First-principles data

With SOGGA, we obtain for trigonal HgCdSeTe [P3m1, trigonal] a formation energy from the elements of -0.26 eV/atom. Calculations on tetragonal Pd₂AuAl [P4/mmm, tetragonal] with PBEsol yield a formation energy from the elements of -0.63 eV/atom. Calculations on trigonal InGa₃Sb₂As₂ [P3m1, trigonal] with PBEsol+D3 yield a formation energy from the elements of -0.13 eV/atom. Calculations on tetragonal CoPt₂ [I4/mmm, tetragonal] with WC (remark: doubtful: it includes the strain energy of another functional's geometry) yield a formation energy from the elements of -0.09 eV/atom. With SevenNet-l3i5 (machine-learned potential), we obtain for tetragonal Na₂AlH₅ [P4/mmm, tetragonal] a formation energy from the elements of -0.13 eV/atom. Calculations on tetragonal FeRh₂Ga₃ [P4/mmm, tetragonal] with optB86b-vdW yield a formation energy from the elements of -0.50 eV/atom. Calculations on cubic GeSiO₄ [F-43m, cubic] with HSE06 yield a formation energy from the elements of -2.25 eV/atom. Calculations on orthorhombic RhIn₂ [Pnma, orthorhombic] with HSE06 yield a formation energy from the elements of -0.50 eV/atom.